Computed values

formula; case; method; remark; result
wurtzite Al0.67Sc0.33N with Zn on 2.08% of the cation sites and O on 2.08% of the anion sites; stress-free, single Al31Sc16ZnN47O special quasirandom structure, lowest-barrier path found without constraints for polarization reversal in 48 formula units; HSE06 on r²SCAN+rVV10 geometries; not checked against measurements; energy barrier for polarization reversal 57.3 meV per formula unit
wurtzite ZnO doped with 8.33% Ca on the cation sites; ε = -2% (biaxial), (0001) film, Zn44Ca4O48 SQS supercell, collective wurtzite-to-wurtzite inversion via the layered-hexagonal geometry; GGA-PBEsol; not checked against measurements; "energy barrier for polarization reversal 296.9 meV per formula unit; end-point energy difference of the switching path (final minus initial) at fixed dopant arrangement 0.1 meV per formula unit; ½ΔP on switching, c-axis component 90.4 μC cm⁻²"